| compound | space group | functional | result |
|---|---|---|---|
| half-Heusler TiCoSb | F-43m | revPBE+D3 | spin moment of Ti 0.00 μB; spin moment of Co 0.00 μB |
| Ti₄O₇ | P1̄ | PBE+D3 | spin moment of Ti 0.26 μB |
| B2 TiNi | - | HSE06 hybrid DFT | spin moment of Ti 0.69 μB; spin moment of Ni 1.20 μB |
| half-Heusler TiCoSn | - | GGA-PBE | spin moment of Ti 0.26 μB; spin moment of Co 0.35 μB |